| Compound | Symmetry | experimental value | Functional | Result |
|---|---|---|---|---|
| P4N4Cl8 | #82 | P4N4Cl8 (phase not stated): formation enthalpy = -259.2 kcal/mol (relative to white phosphorus) | r2SCAN+rVV10 | formation energy from the elements -0.8 eV atom⁻¹ |
| NaCa3OsO6 | R-3c | - | r2SCAN | maximum local moment m_max 1.34 μ_B; μ_0M_s 0.00 T; energy gain of the FM state over the most stable alternative spin configuration -38 meV per magnetic atom |
| KNb2O4 | #25 | - | r2SCAN+rVV10 | formation energy from the elements -2.6 eV atom⁻¹ |
| chromium dioxide | #12 | - | r2SCANh | theoretical band gap 0.0 eV |
| nickel tetrafluoride | #64 | - | r2SCAN | formation energy from the elements -1.5 eV atom⁻¹ |
| TlAuI2 | #166 | - | HSE06 | theoretical smallest valence-to-conduction band separation at the same k-point 4.06 eV; theoretical density 4.86 g/cm3; E_hull (compound itself excluded from the hull) 30 meV per atom |
| Pd3Sb | #139 | - | r2SCAN | theoretical density 11.26 g/cm3; E_hull (compound itself excluded from the hull) 46 meV per atom; E_coh per atom 4.09 eV atom⁻¹; Fermi-level density of states 0.26 per eV per atom |
| Ca4AuHgCd2 | #123 | - | r2SCAN | formation energy from the elements -0.5 eV atom⁻¹ |
| KSc(SO4)2 | #12 | - | PBE0 | V/N 15 A^3/atom |
| BaYCuS3 | Cmcm | - | HSE06 | formation energy from the elements -1.9 eV atom⁻¹ |
| Tl4ZrO4 | #12 | - | r2SCAN+rVV10 | theoretical density 9.34 g/cm3; E_hull (compound itself excluded from the hull) 21 meV per atom; E_coh per atom 4.68 eV atom⁻¹ |
| SrCu2S2 | #164 | - | r2SCAN+rVV10 | formation energy from the elements -1.1 eV atom⁻¹ |
| MnSiTe2 | Pmn21 | - | r2SCAN+rVV10 | theoretical density 5.11 g/cm3; E_hull (compound itself excluded from the hull) 187 meV per atom; E_coh per atom 3.46 eV atom⁻¹; Fermi-level density of states 0.05 per eV per atom |
| Eu2InN | R-3m | - | r2SCAN | magnetic moment 3.5 μB per atom |
| Ba3SrCuO5 | #63 | - | r2SCAN | maximum local moment m_max 0.49 μ_B |
| LiMnH3 | Pm-3m | - | r2SCAN | theoretical band gap 0.0 eV |
| RbTl4F5 | #5 | - | PBE0 | V/N 33 A^3/atom |
| Mn2Rh4Se3S5 | #160 | - | r2SCAN | maximum local moment m_max 4.14 μ_B; μ_0M_s 0.00 T; energy gain of the FM state over the most stable alternative spin configuration -67 meV per magnetic atom |
| B2TeO5 | #5 | - | r2SCAN | V/N 12 A^3/atom |
| vanadium diarsenide | #12 | - | r2SCAN | modulus of rigidity 102 GPa; modulus of elasticity 242 GPa |
| AgYTe2 | #156 | density = 6.6 g/cm³ (trigonal, CuScS2 type, X-ray) | r2SCAN | theoretical density 5.88 g/cm3; E_hull (compound itself excluded from the hull) 18 meV per atom; E_coh per atom 3.96 eV atom⁻¹ |
| LiPdAlF6 | P-31c | - | r2SCAN | maximum local moment m_max 1.48 μ_B; μ_0M_s 0.00 T; energy gain of the FM state over the most stable alternative spin configuration -8 meV per magnetic atom |
| beryllium silicon nitride | #164 | - | r2SCAN+rVV10 | modulus of rigidity 92.6 GPa; modulus of elasticity 223 GPa |
| RbTaN2Br6 | I-4m2 | - | r2SCAN+rVV10 | V/N 29 A^3/atom |